crystal  space group  theory  remark  surface formation energy [J m-2]
LiGeSbO₅ (20-1) surface  Cc  r2SCAN+rVV10  may be polar  1.6